First-principles data

Crystal, Symmetry, Theory, Net magnetic moment [μB/atom]
Ba4LaRu3O12, C2/m, DFT (r2SCAN), 0.0
CdI2-type MnI2, -, r²SCAN+U+rVV10, 0.0
TlGdS2, R-3m, r²SCAN+rVV10, 0.0
RuIrO4, Cmmm, DFT (r2SCAN), 0.0
La2NiSnO6, P21/c, r²SCAN+U, 0.0
Ba3MgMo2O9, C2, r²SCAN+U, 0.0
K2MnP2S6, P21/c, r²SCAN+rVV10, 0.0
Cu6ZnO8, Fm-3m, DFT (r2SCAN), 0.1